{"compound": "La2GeI2", "space_group": "R-3m", "system": "sheet, 1 layer", "method": "DFT-LDA", "remark": "doubtful: it includes the strain energy of another functional's geometry", "E_f [eV/atom]": -1.43}